First-principles data

When ordered CdSiSb1.5As0.5 (C2, no. 5) is calculated with HSE06, the calculated bandgap is 1.0 eV.

When the (010) facet of Sr2ScBiO6 (P2_1/c, no. 14) (11.6 Å film) is calculated with PBEsol, the valence band maximum below the vacuum level is 6.0 eV.

We ran r2SCAN on a nanosheet of GeAs2Te4 (R-3m, no. 166) (2 layers) and found that its EA is 4.3 eV.

When a nanosheet of Bi2SSe2 (R3m, no. 160) (2 layers) is calculated with optB86b-vdW (remark: doubtful), the valence band maximum below the vacuum level is 6.4 eV.

When In_Sn in ordered Sn0.2Ge0.8 (C2/m, no. 12) (1 in 6) is calculated with HSE06, the DOS near E_F (about ±0.4 eV) is 0.072 states/eV per atom.

We ran MACE-MPA-0 (machine-learned potential) on La5ZrZn6Sn6 (P-31m, no. 162) (middle pair) and found that its pair interaction energy E_int (negative values indicate attraction) is -0.190 eV.

When ordered ScZrFeSi1.5Ge0.5 (Cm, no. 8) is calculated with HSE12s, the volume is 16 Å^3/atom.

When Zr2Co2Au (P4/mbm, no. 127) is calculated with HSE03, the calculated bandgap is 0.0 eV.

When Hf2WTiO8 (Cmm2, no. 35) is calculated with PBEsol, the lowest optical phonon frequency at Γ (imaginary shown as negative) is 88.56 cm-1.

We ran PET-OMAD-S (machine-learned potential) on Pd_Si in Ta2Si (I4/mcm, no. 140) (1 in 8) and found that its substitution energy is 1.4 eV.

When Cl_Se in parkerite-type Rh3Bi2Se2 (1 in 8) is calculated with r2SCAN+SOC (remark: doubtful: it includes the strain energy of another functional's geometry), the substitution energy is 0.0 eV.

We ran PBEsol on CsHg2InSe4 (I222, no. 23) and found that its VRH shear modulus G is 8.28 GPa, its isotropic Young's modulus in the Voigt–Reuss–Hill (VRH) scheme is 21.07 GPa, its ν (Hill average) is 0.273, its longitudinal wave speed c_L in a polycrystal is 2.088 km/s and its isotropic aggregate V_S is 1.166 km/s.

We ran r2SCAN on Ti_In in 3R-AgInO2 (1 in 7) and found that its a is 3.252 Å, its lattice parameter c is 19.09 Å, its mean distance between the dopant and its 6 nearest neighbours is 1.999 Å and its change in average atomic volume is -1.221 %.

We ran r2SCAN on PdAu5Cu4 (Cmmm, no. 65) and found that its DOS near E_F (about ±0.4 eV) is 0.265 states/eV per atom, its VRH shear modulus G is 40.06 GPa, its isotropic Young's modulus in the Voigt–Reuss–Hill (VRH) scheme is 110.8 GPa, its enthalpy of mixing ΔH_mix from the I4/mmm end members Au3Cu2 and Pd3Cu2 is -28.96 meV/atom, its ν (Hill average) is 0.384 and its longitudinal wave speed c_L in a polycrystal is 3.756 km/s.

We ran LDA on Pt_Sn in NiAs-type SnCu (P6_3/mmc, no. 194) (1 in 16) (remark: doubtful: it includes the strain energy of another functional's geometry) and found that its substitution energy is 0.7 eV.

When the (100) surface of RaAg2SiSe4 (I222) (10.3 Å film) is calculated with r2SCAN (remark: doubtful: the cells may differ in a second way, such as a distortion that only some of them made, so their differences needn't come from the stated change), the surface formation energy is 0.4 J/m².